Sn2B2O5 (#1), Mössbauer hyperfine parameters of 119Sn by r2SCAN => average isomer shift relative to CaSnO3 or SnO2 3.36 mm/s
InSn5 (#65), Mössbauer hyperfine parameters of 119Sn by r2SCAN => average isomer shift relative to CaSnO3 or SnO2 2.90 mm/s
VNi12Sn3 (#123), Mössbauer hyperfine parameters of 119Sn by r2SCAN => average isomer shift relative to CaSnO3 or SnO2 1.38 mm/s
GdCu2Sn2 (#129), Mössbauer hyperfine parameters of 119Sn by r2SCAN => average isomer shift relative to CaSnO3 or SnO2 1.77 mm/s
Ba3PtSn3 (#12), Mössbauer hyperfine parameters of 119Sn by r2SCAN => average isomer shift relative to CaSnO3 or SnO2 2.01 mm/s
BaPd5Sn3 (#63), Mössbauer hyperfine parameters of 119Sn by r2SCAN => average isomer shift relative to CaSnO3 or SnO2 1.79 mm/s
Sr3In2Sn9 (Immm), 119Sn Mössbauer spectrum by r2SCAN => average isomer shift relative to CaSnO3 or SnO2 2.58 mm/s
AlSn4Se6 (#1), Mössbauer hyperfine parameters of 119Sn by r2SCAN+rVV10 => average isomer shift relative to CaSnO3 or SnO2 3.25 mm/s
YMn6Sn6 (P6/mmm), 119Sn Mössbauer spectrum by r2SCAN => average isomer shift relative to CaSnO3 or SnO2 1.93 mm/s
Y6Sn5 (#72), Mössbauer hyperfine parameters of 119Sn by r2SCAN => average isomer shift relative to CaSnO3 or SnO2 1.91 mm/s
Ca4AlSn3 (#140), Mössbauer hyperfine parameters of 119Sn by r2SCAN => average isomer shift relative to CaSnO3 or SnO2 1.87 mm/s
YRh4Sn3 (#166), Mössbauer hyperfine parameters of 119Sn by r2SCAN => average isomer shift relative to CaSnO3 or SnO2 1.45 mm/s
ordered V3Sn0.75Ge0.25 (#47), Mössbauer hyperfine parameters of 119Sn by r2SCAN => average isomer shift relative to CaSnO3 or SnO2 1.44 mm/s
La2Cu4InSn3 (P-4m2), 119Sn Mössbauer spectrum by r2SCAN => average isomer shift relative to CaSnO3 or SnO2 1.73 mm/s
La2Pd3AuSn2 (#156), Mössbauer hyperfine parameters of 119Sn by r2SCAN => average isomer shift relative to CaSnO3 or SnO2 1.75 mm/s
CoSn (C2/m), 119Sn Mössbauer spectrum by r2SCAN => average isomer shift relative to CaSnO3 or SnO2 1.72 mm/s
V12GaSn3 (#47), Mössbauer hyperfine parameters of 119Sn by r2SCAN => average isomer shift relative to CaSnO3 or SnO2 1.45 mm/s
Au5AlSn4 (#2), Mössbauer hyperfine parameters of 119Sn by r2SCAN => average isomer shift relative to CaSnO3 or SnO2 2.45 mm/s
AgAuSn3 (C2/c), 119Sn Mössbauer spectrum by r2SCAN => average isomer shift relative to CaSnO3 or SnO2 2.47 mm/s
Dy2Rh3Sn5 (#36), Mössbauer hyperfine parameters of 119Sn by r2SCAN => average isomer shift relative to CaSnO3 or SnO2 1.78 mm/s
IrAg2Sn8 (P-1), 119Sn Mössbauer spectrum by r2SCAN => average isomer shift relative to CaSnO3 or SnO2 2.32 mm/s
Sr2PdPtSn4 (#38), Mössbauer hyperfine parameters of 119Sn by r2SCAN => average isomer shift relative to CaSnO3 or SnO2 2.10 mm/s
K4Sn9 (P21/c), 119Sn Mössbauer spectrum by r2SCAN => average isomer shift relative to CaSnO3 or SnO2 2.49 mm/s
Au4Zn2Sn3 (#12), Mössbauer hyperfine parameters of 119Sn by r2SCAN => average isomer shift relative to CaSnO3 or SnO2 2.65 mm/s